First-principles data

Pb hopping along O-Si⁴⁺-O at a Si(110)/SiO2 interface, model A (around 35: Si-O-Si 150° and 153°) at +2.0% strain | DFT-HSE06 | formation energy with the atom's chemical potential taken in crystalline Si: 1.94 eV | final-state energy relative to the initial state of the hop: 0.301 eV